Simulation summary

PET-OMat-S+D3(BJ) (machine-learned potential) run on ordered Cs0.5Rb0.5InBr0.5Cl2.5 (Imm2, orthorhombic) finished: softest optical mode frequency at q = 0 (negative if unstable) = -33.03 1/cm
PET-OMAD-S (machine-learned potential) run on PbMgS2 (lead magnesium sulfide) (I4/mcm, tetragonal) finished: softest optical mode frequency at q = 0 (negative if unstable) = -58.78 1/cm
DFT (PBE) run on YNbO4 (P-4m2) finished: softest optical mode frequency at q = 0 (negative if unstable) = -199.5 1/cm, orientationally averaged electronic relative permittivity ε_r,∞ = 6.603, directionally averaged long-wavelength refractive index = 2.570, n_e − n_o = -0.416
DFT (PBEsol) run on BaAlSi (barium aluminum silicide) (P-6m2, hexagonal), biaxial ε_∥ = -0.5%, (0001) plane finished: softest optical mode frequency at q = 0 (negative if unstable) = 114.9 1/cm
DFT (PBE) run on calcium fluoride (CaF2) (Fm-3m, cubic), uniaxial strain ε = +1.5% along [110] finished: softest optical mode frequency at q = 0 (negative if unstable) = 223.3 1/cm
DFT-LDA run on TiInO3 (titanium indium oxide) (R3c, rhombohedral) finished: softest optical mode frequency at q = 0 (negative if unstable) = 35.78 1/cm
MACE-MPA-0 (machine-learned potential) run on LaLuAl2O6 (lanthanum lutetium aluminum oxide) (P-3m1, trigonal) finished: softest optical mode frequency at q = 0 (negative if unstable) = 84.61 1/cm
DFT (PBEsol) run on halite (sodium chloride), ε = +3% along [111], all other strain components zero finished: softest optical mode frequency at q = 0 (negative if unstable) = 157.3 1/cm, orientationally averaged electronic relative permittivity ε_r,∞ = 2.545, directionally averaged long-wavelength refractive index = 1.595, n_e − n_o = 0.003 [expt.: unstrained NaCl (cubic, Fm-3m): electronic permittivity 2.25; unstrained NaCl (rocksalt, Fm-3m): refractive index 1.544 (white light)]